Relaxed structures from a DFT study of Zn at the coherent interface of Cu(111) with two sheets of h-BN

They can include metastable forms and reference structures, such as a clean host or a free molecule. Learned potentials proposed many of the starting structures, and made any amorphous part.

A periodic cell (B24Cu83N24Zn), relaxed in r2SCAN+rVV10 with the first 36 atoms held:
132
Lattice="7.5523 4.3603 0 -7.5523 4.3603 0 -1.2587 0.7267 21.7757" pbc="T T T"
B -1.233 2.163 15.722
B 1.284 2.163 15.722
N -2.492 2.89 15.715
N 0.026 2.89 15.715
N 2.543 2.89 15.715
B -5.009 4.343 15.722
B -2.492 4.343 15.722
B 0.026 4.343 15.722
B 2.543 4.343 15.722
B 5.06 4.344 15.722
N -6.268 5.07 15.715
N -3.751 5.07 15.715
N -1.233 5.07 15.715
N 1.284 5.07 15.715
N 3.802 5.07 15.715
N 6.319 5.07 15.715
B -3.751 6.523 15.722
B -1.233 6.523 15.722
B 1.284 6.523 15.722
B 3.802 6.523 15.722
N -2.491 7.25 15.715
N 0.026 7.25 15.715
N 2.543 7.25 15.715
B 0.026 8.704 15.722
Cu -2.492 2.89 18.837
Cu 0.026 2.89 18.837
Cu 2.543 2.89 18.837
Cu -6.268 5.07 18.837
Cu -3.751 5.07 18.837
Cu -1.233 5.07 18.837
Cu 1.284 5.07 18.837
Cu 3.802 5.07 18.837
Cu 6.319 5.07 18.837
Cu -2.491 7.25 18.837
Cu 0.026 7.25 18.837
Cu 2.543 7.25 18.837
Cu -2.497 2.893 1.141
Cu 0.021 2.893 1.142
Cu 2.538 2.892 1.141
Cu -6.273 5.073 1.142
Cu -3.755 5.073 1.142
Cu -1.238 5.073 1.142
Cu 1.28 5.073 1.142
Cu 3.797 5.073 1.142
Cu 6.315 5.073 1.142
Cu -2.497 7.253 1.142
Cu 0.021 7.253 1.141
Cu 2.538 7.253 1.142
Cu -1.238 2.166 3.195
Cu 1.28 2.166 3.198
Cu -5.013 4.346 3.196
Cu -2.496 4.346 3.197
Cu 0.022 4.346 3.196
Cu 2.539 4.345 3.196
Cu 5.057 4.346 3.197
Cu -3.754 6.526 3.198
Cu -1.236 6.527 3.195
Cu 1.281 6.526 3.198
Cu 3.798 6.526 3.197
Cu 0.022 8.707 3.198
Cu 0.021 1.44 5.25
Cu -2.488 5.8 5.25
Cu 2.543 5.793 5.25
Cu -3.751 3.617 5.251
Cu -1.234 3.618 5.252
Cu 1.283 3.617 5.252
Cu 3.802 3.617 5.253
Cu -5.01 5.798 5.251
Cu 0.026 5.797 5.253
Cu 5.059 5.797 5.252
Cu -1.234 7.979 5.253
Cu 1.284 7.978 5.251
Cu -2.498 2.894 7.299
Cu 0.018 2.895 7.303
Cu 2.537 2.894 7.3
Cu -6.277 5.076 7.294
Cu -3.754 5.076 7.295
Cu -1.238 5.075 7.303
Cu 1.278 5.072 7.304
Cu 3.795 5.073 7.303
Cu 6.311 5.075 7.304
Cu -2.497 7.255 7.304
Cu 0.019 7.254 7.3
Cu 2.537 7.251 7.295
Cu -1.242 2.168 9.338
Cu 1.272 2.176 9.337
Cu -2.491 4.348 9.337
Cu 0.018 4.348 9.34
Cu 2.535 4.348 9.338
Cu 5.052 4.348 9.34
Cu -3.754 6.536 9.338
Cu -1.241 6.529 9.338
Cu 1.272 6.521 9.338
Cu 3.798 6.521 9.337
Cu 0.008 8.709 9.337
Zn -5.018 4.349 9.426
N -1.237 2.166 12.478
N 1.281 2.166 12.487
B -2.495 2.892 12.476
B 0.022 2.892 12.472
B 2.539 2.892 12.476
N -5.013 4.346 12.499
N -2.495 4.346 12.487
N 0.022 4.346 12.476
N 2.539 4.346 12.479
N 5.057 4.346 12.476
B -6.273 5.073 12.488
B -3.753 5.073 12.488
B -1.237 5.073 12.472
B 1.281 5.072 12.473
B 3.798 5.072 12.472
B 6.315 5.073 12.472
N -3.754 6.526 12.487
N -1.237 6.526 12.479
N 1.281 6.526 12.487
N 3.798 6.526 12.487
B -2.495 7.253 12.473
B 0.022 7.253 12.476
B 2.539 7.251 12.488
N 0.022 8.706 12.487
Cu -1.233 2.163 20.869
Cu 1.285 2.163 20.869
Cu -5.009 4.343 20.869
Cu -2.492 4.343 20.869
Cu 0.026 4.343 20.869
Cu 2.543 4.343 20.869
Cu 5.061 4.343 20.869
Cu -3.75 6.524 20.869
Cu -1.233 6.524 20.869
Cu 1.285 6.523 20.869
Cu 3.802 6.524 20.869
Cu 0.026 8.704 20.869

A periodic cell (B24Cu83N24Zn), relaxed in r2SCAN+rVV10 with the first 36 atoms held:
132
Lattice="7.5523 4.3603 0 -7.5523 4.3603 0 -1.2587 0.7267 21.7757" pbc="T T T"
B -1.233 2.163 15.722
B 1.284 2.163 15.722
N -2.492 2.89 15.715
N 0.026 2.89 15.715
N 2.543 2.89 15.715
B -5.009 4.343 15.722
B -2.492 4.343 15.722
B 0.026 4.343 15.722
B 2.543 4.343 15.722
B 5.06 4.344 15.722
N -6.268 5.07 15.715
N -3.751 5.07 15.715
N -1.233 5.07 15.715
N 1.284 5.07 15.715
N 3.802 5.07 15.715
N 6.319 5.07 15.715
B -3.751 6.523 15.722
B -1.233 6.523 15.722
B 1.284 6.523 15.722
B 3.802 6.523 15.722
N -2.491 7.25 15.715
N 0.026 7.25 15.715
N 2.543 7.25 15.715
B 0.026 8.704 15.722
Cu -2.492 2.89 18.837
Cu 0.026 2.89 18.837
Cu 2.543 2.89 18.837
Cu -6.268 5.07 18.837
Cu -3.751 5.07 18.837
Cu -1.233 5.07 18.837
Cu 1.284 5.07 18.837
Cu 3.802 5.07 18.837
Cu 6.319 5.07 18.837
Cu -2.491 7.25 18.837
Cu 0.026 7.25 18.837
Cu 2.543 7.25 18.837
Cu -2.498 2.893 1.142
Cu 0.019 2.893 1.144
Cu 2.537 2.893 1.145
Cu -6.275 5.074 1.144
Cu -3.757 5.073 1.144
Cu -1.239 5.073 1.144
Cu 1.279 5.074 1.144
Cu 3.796 5.073 1.144
Cu 6.313 5.074 1.144
Cu -2.498 7.252 1.144
Cu 0.02 7.254 1.145
Cu 2.537 7.254 1.144
Cu -1.239 2.167 3.2
Cu 1.278 2.168 3.202
Cu -5.018 4.348 3.199
Cu -2.498 4.346 3.199
Cu 0.023 4.348 3.199
Cu 2.539 4.347 3.201
Cu 5.055 4.343 3.199
Cu -3.757 6.525 3.201
Cu -1.238 6.525 3.201
Cu 1.28 6.528 3.201
Cu 3.796 6.527 3.199
Cu 0.018 8.707 3.201
Cu 0.023 1.438 5.259
Cu -3.761 3.622 5.25
Cu -1.228 3.622 5.251
Cu 1.285 3.62 5.259
Cu 3.799 3.614 5.259
Cu -5.015 5.8 5.259
Cu -2.494 5.798 5.259
Cu 0.026 5.8 5.259
Cu 2.54 5.798 5.259
Cu 5.058 5.789 5.251
Cu -1.236 7.975 5.259
Cu 1.279 7.98 5.259
Zn -2.501 2.894 7.316
Cu 0.029 2.894 7.314
Cu 2.535 2.894 7.313
Cu -6.276 5.074 7.314
Cu -3.764 5.085 7.314
Cu -1.236 5.085 7.314
Cu 1.275 5.074 7.314
Cu 3.787 5.064 7.314
Cu 6.317 5.064 7.314
Cu -2.5 7.255 7.314
Cu 0.017 7.255 7.313
Cu 2.523 7.254 7.314
Cu -1.237 2.165 9.371
Cu 1.277 2.166 9.351
Cu -5.017 4.348 9.353
Cu 0.014 4.348 9.352
Cu 2.53 4.347 9.351
Cu -2.501 4.355 9.371
Cu 5.051 4.351 9.352
Cu -3.76 6.532 9.351
Cu -1.243 6.533 9.351
Cu 1.272 6.527 9.351
Cu 3.786 6.525 9.371
Cu 0.019 8.708 9.351
N -1.237 2.165 12.467
N 1.28 2.165 12.466
B -2.496 2.892 12.46
B 0.021 2.892 12.46
B 2.539 2.892 12.459
N -5.014 4.346 12.468
N -2.496 4.346 12.467
N 0.021 4.346 12.467
N 2.539 4.346 12.466
N 5.056 4.346 12.467
B -6.272 5.072 12.459
B -3.755 5.072 12.46
B -1.237 5.072 12.46
B 1.28 5.072 12.459
B 3.798 5.072 12.459
B 6.315 5.072 12.459
N -3.755 6.526 12.466
N -1.237 6.526 12.466
N 1.28 6.526 12.466
N 3.797 6.526 12.467
B -2.496 7.253 12.459
B 0.021 7.253 12.459
B 2.539 7.253 12.46
N 0.021 8.706 12.466
Cu -1.234 2.164 20.87
Cu 1.284 2.163 20.871
Cu -5.01 4.344 20.87
Cu -2.492 4.344 20.87
Cu 0.025 4.344 20.871
Cu 2.543 4.343 20.871
Cu 5.06 4.343 20.871
Cu -3.751 6.523 20.87
Cu -1.233 6.524 20.871
Cu 1.284 6.524 20.87
Cu 3.801 6.523 20.87
Cu 0.025 8.704 20.871

A periodic cell (B24Cu84N24Zn), relaxed in r2SCAN+rVV10 with the first 36 atoms held:
133
Lattice="7.5523 4.3603 0 -7.5523 4.3603 0 -1.2587 0.7267 21.7757" pbc="T T T"
B -1.233 2.163 15.722
B 1.284 2.163 15.722
N -2.492 2.89 15.715
N 0.026 2.89 15.715
N 2.543 2.89 15.715
B -5.009 4.343 15.722
B -2.492 4.343 15.722
B 0.026 4.343 15.722
B 2.543 4.343 15.722
B 5.06 4.344 15.722
N -6.268 5.07 15.715
N -3.751 5.07 15.715
N -1.233 5.07 15.715
N 1.284 5.07 15.715
N 3.802 5.07 15.715
N 6.319 5.07 15.715
B -3.751 6.523 15.722
B -1.233 6.523 15.722
B 1.284 6.523 15.722
B 3.802 6.523 15.722
N -2.491 7.25 15.715
N 0.026 7.25 15.715
N 2.543 7.25 15.715
B 0.026 8.704 15.722
Cu -2.492 2.89 18.837
Cu 0.026 2.89 18.837
Cu 2.543 2.89 18.837
Cu -6.268 5.07 18.837
Cu -3.751 5.07 18.837
Cu -1.233 5.07 18.837
Cu 1.284 5.07 18.837
Cu 3.802 5.07 18.837
Cu 6.319 5.07 18.837
Cu -2.491 7.25 18.837
Cu 0.026 7.25 18.837
Cu 2.543 7.25 18.837
Cu -2.506 2.899 1.109
Cu 0.009 2.895 1.107
Cu 2.53 2.895 1.107
Cu -6.281 5.077 1.102
Cu -3.761 5.081 1.106
Cu -1.244 5.078 1.107
Cu 1.27 5.073 1.106
Cu 3.786 5.077 1.109
Cu 6.302 5.08 1.109
Cu -2.505 7.261 1.107
Cu 0.013 7.258 1.102
Cu 2.532 7.257 1.103
Cu 1.264 2.166 3.139
Cu 0.007 4.344 3.148
Cu 2.524 4.344 3.147
Cu -5.021 4.354 3.132
Cu -2.502 4.359 3.147
Cu -3.761 6.539 3.148
Cu -1.246 6.539 3.139
Cu 1.269 6.528 3.132
Cu 3.786 6.533 3.145
Cu 0.004 8.716 3.134
Cu -1.259 2.176 3.155
Cu 5.036 4.359 3.155
Cu 1.265 7.988 5.145
Cu -0.009 1.447 5.177
Cu -3.757 3.632 5.169
Cu -1.256 3.63 5.211
Cu 1.263 3.602 5.184
Cu 3.779 3.629 5.211
Cu -5.019 5.809 5.165
Cu -2.49 5.822 5.184
Cu 0.01 5.798 5.165
Cu 2.526 5.794 5.169
Cu 5.03 5.814 5.215
Cu -1.26 8.001 5.177
Cu -0.015 2.888 7.24
Cu 2.517 2.886 7.245
Cu 1.255 5.039 7.176
Cu -6.307 5.092 7.163
Cu -3.738 5.11 7.177
Cu -1.244 5.094 7.245
Cu 6.285 5.089 7.247
Cu -2.511 7.286 7.24
Cu -0.013 7.273 7.163
Cu 2.516 7.265 7.152
Cu -2.537 2.912 7.264
Cu 3.759 5.098 7.264
Cu -4.976 4.449 9.085
Cu 1.209 6.441 9.085
Cu -1.29 2.181 9.295
Cu 1.25 2.188 9.273
Cu -0.02 4.328 9.272
Cu 2.506 4.346 9.281
Cu -2.513 4.373 9.282
Cu 5.016 4.383 9.295
Cu -1.273 6.54 9.273
Cu -3.76 6.57 9.272
Cu 3.709 6.576 9.308
Zn 0.017 8.708 9.338
Cu 1.783 7.688 10.876
N -1.196 2.142 12.591
N 1.319 2.143 12.606
B -2.45 2.867 12.62
B 0.06 2.869 12.569
B 2.579 2.868 12.569
N -2.457 4.321 12.592
N 0.062 4.322 12.57
N 2.579 4.322 12.592
N 5.096 4.319 12.591
B -1.198 5.048 12.569
B 1.32 5.036 12.614
B 3.841 5.043 12.619
B -3.705 5.054 12.614
B 6.348 5.051 12.622
N -3.716 6.5 12.57
N -1.2 6.5 12.606
B -2.458 7.228 12.569
N -4.974 4.321 12.72
B -6.242 5.061 12.689
N 1.32 6.502 12.719
N 3.851 6.493 12.717
B 0.045 7.229 12.689
N 0.054 8.685 12.713
B 2.604 7.213 12.782
Cu 0.021 8.706 20.85
Cu -1.238 2.165 20.851
Cu 1.281 2.166 20.85
Cu -5.013 4.347 20.851
Cu -2.497 4.346 20.851
Cu 0.021 4.344 20.852
Cu 2.538 4.346 20.852
Cu 5.056 4.347 20.851
Cu -3.754 6.527 20.852
Cu -1.237 6.525 20.85
Cu 1.279 6.525 20.852
Cu 3.796 6.527 20.853

A periodic cell (B24Cu84N24Zn), relaxed in r2SCAN+rVV10 with the first 36 atoms held:
133
Lattice="7.5523 4.3603 0 -7.5523 4.3603 0 -1.2587 0.7267 21.7757" pbc="T T T"
B -1.233 2.163 15.722
B 1.284 2.163 15.722
N -2.492 2.89 15.715
N 0.026 2.89 15.715
N 2.543 2.89 15.715
B -5.009 4.343 15.722
B -2.492 4.343 15.722
B 0.026 4.343 15.722
B 2.543 4.343 15.722
B 5.06 4.344 15.722
N -6.268 5.07 15.715
N -3.751 5.07 15.715
N -1.233 5.07 15.715
N 1.284 5.07 15.715
N 3.802 5.07 15.715
N 6.319 5.07 15.715
B -3.751 6.523 15.722
B -1.233 6.523 15.722
B 1.284 6.523 15.722
B 3.802 6.523 15.722
N -2.491 7.25 15.715
N 0.026 7.25 15.715
N 2.543 7.25 15.715
B 0.026 8.704 15.722
Cu -2.492 2.89 18.837
Cu 0.026 2.89 18.837
Cu 2.543 2.89 18.837
Cu -6.268 5.07 18.837
Cu -3.751 5.07 18.837
Cu -1.233 5.07 18.837
Cu 1.284 5.07 18.837
Cu 3.802 5.07 18.837
Cu 6.319 5.07 18.837
Cu -2.491 7.25 18.837
Cu 0.026 7.25 18.837
Cu 2.543 7.25 18.837
Cu -1.242 0.717 1.11
Cu -2.495 2.898 1.111
Cu 0.021 2.893 1.11
Cu 2.535 2.89 1.111
Cu -6.277 5.073 1.11
Cu -3.755 5.073 1.11
Cu -1.24 5.078 1.11
Cu 1.277 5.075 1.104
Cu 3.794 5.075 1.105
Cu -2.502 7.255 1.11
Cu 0.015 7.257 1.109
Cu 2.536 7.255 1.104
Cu -3.754 2.172 3.136
Cu -5.015 4.347 3.142
Cu 0.021 4.348 3.142
Cu 2.534 4.343 3.136
Cu 5.049 4.351 3.146
Cu 1.272 6.532 3.135
Cu -1.234 2.172 3.154
Cu 1.276 2.158 3.155
Cu -2.491 4.355 3.155
Cu -3.758 6.521 3.154
Cu -1.248 6.534 3.154
Cu 0.009 8.713 3.154
Cu -2.491 1.45 5.176
Cu 0.019 1.442 5.223
Cu -6.279 3.627 5.17
Cu -3.745 3.626 5.175
Cu -1.221 3.629 5.199
Cu 1.28 3.609 5.175
Cu 3.791 3.611 5.176
Cu -5.013 5.782 5.199
Cu -2.499 5.802 5.223
Cu 0.012 5.802 5.169
Cu 2.537 5.801 5.151
Cu -1.261 7.994 5.202
Cu -5.013 2.902 7.173
Cu -2.474 2.916 7.204
Cu 2.53 2.863 7.203
Cu 1.273 5.069 7.173
Cu 3.794 5.076 7.168
Zn -0.007 7.27 7.23
Cu -1.268 0.739 7.269
Cu 0.032 2.906 7.261
Cu -6.279 5.068 7.262
Cu -3.76 5.058 7.261
Cu -1.236 5.082 7.263
Cu -2.534 7.267 7.269
Cu -3.707 2.21 9.133
Cu 2.525 4.284 9.132
Cu 1.252 6.544 9.199
Cu 1.274 2.149 9.291
Cu -1.227 2.19 9.292
Cu -5.024 4.326 9.3
Cu -2.483 4.362 9.291
Cu 0.035 4.367 9.3
Cu 5.013 4.372 9.313
Cu -3.77 6.507 9.292
Cu -1.264 6.547 9.317
Cu -0.009 8.721 9.317
Cu 2.652 5.734 10.906
B -1.233 0.715 12.587
N -1.237 2.168 12.58
N 1.281 2.17 12.575
B -2.486 2.901 12.61
B 0.021 2.894 12.577
B 2.54 2.885 12.61
N -7.528 4.349 12.579
N -2.497 4.348 12.576
N 0.016 4.346 12.629
N -5.013 4.355 12.629
B -6.272 5.078 12.576
B -3.753 5.078 12.576
B -1.239 5.075 12.576
N -3.754 6.53 12.58
N -1.235 6.528 12.58
B -2.493 7.253 12.587
B 0.015 7.26 12.612
N -3.753 2.169 12.718
B -5.016 2.915 12.709
N 2.539 4.348 12.718
N 5.066 4.344 12.653
B 1.262 5.069 12.71
B 3.819 5.064 12.729
N 1.278 6.531 12.72
Cu -3.752 2.166 20.852
Cu -1.235 2.164 20.852
Cu 1.283 2.163 20.854
Cu -5.009 4.345 20.852
Cu -2.492 4.345 20.854
Cu 0.025 4.343 20.852
Cu 2.541 4.344 20.852
Cu 5.058 4.345 20.853
Cu -3.751 6.525 20.852
Cu -1.234 6.525 20.852
Cu 1.283 6.525 20.851
Cu 0.024 8.704 20.852

A periodic cell (B24Cu84N24Zn), relaxed in r2SCAN+rVV10 with the first 36 atoms held:
133
Lattice="7.5523 4.3603 0 -7.5523 4.3603 0 -1.2587 0.7267 21.7757" pbc="T T T"
B -1.233 2.163 15.722
B 1.284 2.163 15.722
N -2.492 2.89 15.715
N 0.026 2.89 15.715
N 2.543 2.89 15.715
B -5.009 4.343 15.722
B -2.492 4.343 15.722
B 0.026 4.343 15.722
B 2.543 4.343 15.722
B 5.06 4.344 15.722
N -6.268 5.07 15.715
N -3.751 5.07 15.715
N -1.233 5.07 15.715
N 1.284 5.07 15.715
N 3.802 5.07 15.715
N 6.319 5.07 15.715
B -3.751 6.523 15.722
B -1.233 6.523 15.722
B 1.284 6.523 15.722
B 3.802 6.523 15.722
N -2.491 7.25 15.715
N 0.026 7.25 15.715
N 2.543 7.25 15.715
B 0.026 8.704 15.722
Cu -2.492 2.89 18.837
Cu 0.026 2.89 18.837
Cu 2.543 2.89 18.837
Cu -6.268 5.07 18.837
Cu -3.751 5.07 18.837
Cu -1.233 5.07 18.837
Cu 1.284 5.07 18.837
Cu 3.802 5.07 18.837
Cu 6.319 5.07 18.837
Cu -2.491 7.25 18.837
Cu 0.026 7.25 18.837
Cu 2.543 7.25 18.837
Cu -1.235 0.716 1.102
Cu -2.496 2.891 1.103
Cu 0.02 2.896 1.103
Cu 2.536 2.893 1.095
Cu -6.272 5.073 1.103
Cu -3.758 5.068 1.102
Cu -1.243 5.073 1.103
Cu 1.273 5.076 1.102
Cu 3.795 5.074 1.095
Cu -2.499 7.254 1.095
Cu 0.018 7.257 1.103
Cu 2.534 7.251 1.103
Cu -1.23 2.171 3.144
Cu 1.282 2.168 3.132
Cu -5.015 4.335 3.144
Cu -2.499 4.336 3.144
Cu 2.531 4.349 3.122
Cu 5.059 4.349 3.122
Cu -7.525 4.352 3.144
Cu 0.01 4.353 3.143
Cu -3.757 6.52 3.122
Cu -1.244 6.529 3.131
Cu 1.268 6.531 3.143
Cu 3.795 6.522 3.132
Cu 3.796 3.619 5.127
Cu -2.484 1.441 5.157
Cu 0.043 1.452 5.185
Cu -3.756 3.592 5.184
Cu -1.239 3.619 5.208
Cu 1.269 3.629 5.156
Cu -5.011 5.786 5.157
Cu -2.501 5.787 5.157
Cu -0.004 5.813 5.184
Cu 2.524 5.802 5.157
Cu -1.23 7.989 5.158
Cu 1.279 7.979 5.208
Cu 2.529 2.893 7.138
Cu 3.791 5.078 7.139
Cu -2.5 7.254 7.139
Cu -1.206 0.737 7.179
Cu -2.498 2.87 7.244
Cu 0.034 2.912 7.244
Cu -3.762 5.03 7.176
Cu -6.256 5.083 7.244
Cu -1.269 5.084 7.242
Cu 1.234 5.098 7.175
Cu 2.527 7.23 7.243
Cu -0.005 7.272 7.242
Cu 2.454 4.394 9.093
Cu 5.122 4.391 9.098
Cu -3.762 6.441 9.093
Cu -1.217 2.179 9.273
Cu 1.301 2.186 9.28
Cu -5.017 4.319 9.272
Cu -2.509 4.318 9.271
Cu -7.515 4.368 9.272
Cu -0.011 4.368 9.27
Cu -1.274 6.546 9.278
Cu 1.243 6.541 9.27
Cu 3.79 6.496 9.28
Zn 3.781 3.618 10.795
B -1.227 0.716 12.634
N -1.237 2.163 12.6
B -2.493 2.893 12.604
B 0.02 2.891 12.604
N -5.012 4.346 12.6
N -2.495 4.346 12.599
N 0.024 4.344 12.599
B -6.272 5.068 12.604
B -3.753 5.06 12.634
B -1.235 5.069 12.602
B 1.272 5.077 12.634
N 1.283 6.523 12.599
B 0.025 7.252 12.602
B 2.538 7.253 12.604
N 0.021 8.704 12.599
N -3.753 2.17 12.673
N 1.276 2.161 12.674
N 2.541 4.343 12.748
N 5.057 4.344 12.749
N -3.754 6.526 12.748
N -1.231 6.522 12.67
B 2.519 2.878 12.777
B 3.8 5.095 12.776
B -2.474 7.239 12.774
Cu -1.233 2.164 20.849
Cu 1.284 2.163 20.848
Cu -5.01 4.342 20.849
Cu -2.493 4.344 20.849
Cu 0.024 4.345 20.848
Cu 2.542 4.344 20.846
Cu 5.06 4.345 20.849
Cu -3.752 6.523 20.848
Cu -1.236 6.525 20.85
Cu 1.282 6.524 20.848
Cu 3.802 6.524 20.848
Cu 0.024 8.704 20.849

A slab (B24Cu83N24Zn), relaxed in r2SCAN+rVV10 with the first 36 atoms held:
132
Lattice="7.5523 4.3603 0 -7.5523 4.3603 0 0 0 31.69" pbc="T T F"
B -1.234 2.165 9.799
B 1.283 2.165 9.799
N -2.493 2.891 9.792
N 0.024 2.891 9.792
N 2.542 2.891 9.792
B -5.011 4.345 9.799
B -2.493 4.345 9.799
B 0.024 4.345 9.799
B 2.542 4.345 9.799
B 5.059 4.345 9.799
N -6.269 5.071 9.792
N -3.752 5.072 9.792
N -1.234 5.072 9.792
N 1.283 5.072 9.792
N 3.801 5.072 9.792
N 6.318 5.072 9.792
B -3.752 6.525 9.799
B -1.234 6.525 9.799
B 1.283 6.525 9.799
B 3.801 6.525 9.799
N -2.493 7.251 9.792
N 0.024 7.252 9.792
N 2.542 7.252 9.792
B 0.024 8.705 9.799
Cu -2.493 2.891 12.914
Cu 0.024 2.891 12.914
Cu 2.542 2.891 12.914
Cu -6.269 5.071 12.914
Cu -3.752 5.072 12.914
Cu -1.234 5.072 12.914
Cu 1.283 5.072 12.914
Cu 3.801 5.072 12.914
Cu 6.318 5.072 12.914
Cu -2.493 7.251 12.914
Cu 0.024 7.252 12.914
Cu 2.542 7.252 12.914
B -1.233 0.712 6.504
N -3.751 2.166 6.502
N -1.233 2.166 6.502
N 1.284 2.166 6.502
B -5.009 2.892 6.504
B -2.492 2.892 6.504
B 0.025 2.893 6.504
B 2.543 2.892 6.504
N -7.527 4.346 6.502
N -5.009 4.346 6.502
N -2.492 4.346 6.502
N 0.026 4.346 6.502
N 2.543 4.346 6.502
N 5.06 4.346 6.502
B -6.268 5.073 6.504
B -3.751 5.073 6.504
B -1.233 5.073 6.504
B 1.284 5.073 6.504
B 3.802 5.073 6.504
N -3.751 6.526 6.502
N -1.233 6.526 6.502
N 1.284 6.526 6.502
B -2.492 7.253 6.504
B 0.025 7.253 6.504
Cu -1.234 2.165 14.947
Cu 1.283 2.165 14.948
Cu -5.01 4.345 14.948
Cu -2.493 4.345 14.947
Cu 0.025 4.345 14.947
Cu 2.542 4.345 14.947
Cu 5.059 4.345 14.947
Cu -3.752 6.525 14.948
Cu -1.234 6.525 14.948
Cu 1.283 6.525 14.947
Cu 3.801 6.525 14.947
Cu 0.025 8.706 14.948
Cu -2.487 1.441 16.997
Cu 0.03 1.441 16.998
Cu -6.264 3.621 16.998
Cu -3.746 3.622 16.997
Cu -1.228 3.621 16.997
Cu 1.289 3.621 16.997
Cu 3.806 3.621 16.997
Cu -5.005 5.802 16.998
Cu -2.488 5.801 16.997
Cu 0.03 5.802 16.997
Cu 2.548 5.802 16.997
Cu -1.229 7.982 16.997
Cu -1.229 0.714 19.054
Cu -5.006 2.894 19.055
Cu -2.489 2.895 19.052
Cu 0.029 2.894 19.055
Cu 2.547 2.894 19.055
Cu -6.264 5.075 19.055
Cu -3.747 5.075 19.055
Cu -1.229 5.074 19.053
Cu 1.288 5.074 19.052
Cu 3.805 5.075 19.053
Cu -2.488 7.255 19.052
Cu 0.029 7.255 19.054
Cu -3.748 2.166 21.11
Cu -1.233 2.168 21.109
Cu 1.287 2.167 21.112
Cu -7.524 4.347 21.112
Cu -5.007 4.347 21.112
Cu -2.489 4.347 21.11
Cu 0.027 4.347 21.11
Cu 2.546 4.347 21.11
Cu 5.062 4.347 21.11
Cu -3.746 6.529 21.109
Cu -1.231 6.527 21.11
Cu 1.286 6.525 21.109
Cu -2.483 1.443 23.162
Cu 0.035 1.443 23.162
Cu -6.26 3.624 23.162
Cu -3.742 3.623 23.16
Cu -1.225 3.623 23.163
Cu 1.292 3.624 23.16
Cu 3.809 3.623 23.162
Cu -5.002 5.804 23.162
Cu -2.484 5.804 23.162
Cu 0.034 5.804 23.162
Cu 2.551 5.804 23.163
Cu -1.225 7.984 23.159
Cu -1.234 0.716 25.203
Cu -4.996 2.89 25.205
Cu -2.483 2.897 25.199
Cu 0.03 2.905 25.205
Cu 2.555 2.905 25.203
Cu -3.733 5.077 25.203
Cu -1.225 5.077 25.2
Cu 1.293 5.078 25.199
Cu 3.81 5.077 25.2
Cu -2.484 7.257 25.198
Cu 0.029 7.25 25.203
Zn -6.259 5.077 25.352
